DFT results

amorphous SiO₂ with a surface Si-CH₃ density of 4.1 nm⁻², etch step (*O)2Si(CH3)2 + HF(g) + H2O(g) → (*O)SiF(CH3)2 + *OH + H2O(g) (HF breaking the Si-O back bond, with H2O as the proton's relay), attack on the 1.65 Å bond of the Si with pre-reaction bonds to O (1.64, 1.65 Å) and C (1.84, 1.85 Å), in a cell of 1.45 nm² / r²SCAN+rVV10 (remark: one patch of a glass that a learned potential made; one site of one small amorphous model; charges from the smooth valence density) / Bader charge of the reacting Si atom at the transition state 3.01 e / Bader charge of the reacting F atom at the transition state -0.85 e
the reactant complex of the gas-phase protolysis BBr3 + N2H4 → BBr2NHNH2 + HBr, singlet / PBE0-D3(BJ)//ωB97X-D3(BJ) (remark: not checked against measurements) / enthalpy at 298 K relative to the separated reactants -145.0 kJ/mol